Calculated properties

GeIr2LaP (P4/nmm), neutral missing iridium atom (v_{Ir}) (5-fold site), 30-atom cell / PBEsol / N(E) within ~0.4 eV of E_F: 0.518 states/eV per atom
Al3Cu3Pt4 (P3m1) / PET-OMat-S (machine-learned potential) / atomic volume: 15.8 A^3/atom